DFT results

1. Pd3Fe4 (I4/mmm, no. 139): r2SCAN mean density of states in a window of roughly ±0.2 eV centred on E_F 0.635 states/eV per atom, spin polarisation in the vicinity of the Fermi level -61.09 %, largest single-site spin moment (m_max) 3.142 Bohr magnetons
2. NbTi3C2N2 (R3m, no. 160), -3% uniaxial strain along [11-20]: PBEsol V/N 10 Å³ per atom